First-principles data

1. CsCl-type RhAl(110) / 4 atomic planes of bcc Ta(110) / CsCl-type RhAl(110) junction, layers named in order from the bottom, domain matching 4:6:4 in surface cells, strain within 2.7%, close-packed rows offset in azimuth by 16° then 16° relative to the preceding layer: r2SCAN (remark: an idealized interface) net Bader charge per area of the lower RhAl -3.1 e/nm², net Bader charge per area of the Ta 6.1 e/nm², net Bader charge per area of the upper RhAl -3.1 e/nm²